Simulation summary

formula  space group  case  theory  remark  result
ordered Hf0.5Zr0.5O2  Pc  nitrogen substitutional on oxygen paired with a tungsten substitutional on hafnium (NO–WHf), an ordered alloy, in its lowest form at each charge  DD-r2SCAN  the supercell may bias an open shell's anisotropy; not checked against measurements  slope of the formation energy with tensile biaxial strain in the (001) plane (charge 0) -39 meV/%; slope of the formation energy with tensile strain under uniaxial stress along [100] (charge 0) -56 meV/%
rutile SnO2  P42/mnm  Al on Sn's site next to Ga on Sn's site, in its lowest form at each charge  hybrid DFT (HSE06)  the supercell may bias an open shell's anisotropy; not checked against measurements  slope of the formation energy with tensile biaxial strain in the (001) plane (charge -1, Fermi level at the valence band top) 110 meV/%; slope of the formation energy with tensile strain under uniaxial stress along [100] (charge -1, Fermi level at the valence band top) 23 meV/%
quartz (silica)  P3221  gallium substitutional on silicon paired with a nitrogen substitutional on oxygen (GaSi–NO), in its lowest form at each charge  DFT (r2SCAN)  the supercell may bias an open shell's anisotropy; not checked against measurements  slope of the formation energy with tensile biaxial strain in the (001) plane (charge 0) -65 meV/%; slope of the formation energy with tensile strain under uniaxial stress along [100] (charge 0, minimum over orientations) -54 meV/%; slope of the formation energy with tensile strain under uniaxial stress along [100] (charge 0, maximum over orientations) 4 meV/%
alpha-Al2O3  R-3c  Zr on Al's site next to Zr on Al's site, in its lowest form at each charge  hybrid DFT (HSE06)  the supercell may bias an open shell's anisotropy; not checked against measurements  slope of the formation energy with tensile biaxial strain in the (001) plane (charge +1, Fermi level at the valence band top) -577 meV/%; slope of the formation energy with tensile strain under uniaxial stress along [100] (charge +1, Fermi level at the valence band top) -202 meV/%
monoclinic HfO2  P21/c  Sc on Hf's site next to W on Hf's site, in its lowest form at each charge  DFT (r2SCAN)  the supercell may bias an open shell's anisotropy; not checked against measurements  slope of the formation energy with tensile biaxial strain in the (001) plane (charge 0) 85 meV/%; slope of the formation energy with tensile strain under uniaxial stress along [100] (charge 0) 25 meV/%
rhombohedral LaAlO3  R-3c  Hf on Al's site next to interstitial H, in its lowest form at each charge  hybrid DFT (HSE06)  rough, as the host's stress is far from linear; the supercell may bias an open shell's anisotropy; not checked against measurements  slope of the formation energy with tensile biaxial strain in the (001) plane (charge +1, Fermi level at the valence band top) -391 meV/%; slope of the formation energy with tensile strain under uniaxial stress along [100] (charge +1, Fermi level at the valence band top, minimum over orientations) -195 meV/%; slope of the formation energy with tensile strain under uniaxial stress along [100] (charge +1, Fermi level at the valence band top, maximum over orientations) -23 meV/%